| formula | functional | remark | result |
|---|---|---|---|
| Nb4O5(100) [P42/nmc]/BeTe(110) [F-43m] interface | r²SCAN+rVV10 with HSE06 band edges | this method failed a lab check: a barrier's change between two metals on one substrate | n-type Schottky barrier height 1.52 eV; p-type Schottky barrier height 0.862 eV |
| R-3m TlBiTe2(01-12) on F-43m GaAs(110), fit 3 | r²SCAN+rVV10 with HSE06 band edges | - | valence band lineup (film measured from the substrate) -0.340 eV; conduction band lineup (film measured from the substrate) -1.45 eV |